Calculated properties

The (11-20) surface of NaSnP in P63mc (3.9 Å film) was studied in DFT-PBE, where its specific surface energy equals 0.4 J/m2. HfZr₂Ti₅N₄ in #38 was studied in PET-OMat-S (machine-learned potential), where its V/N equals 14 Å³/atom.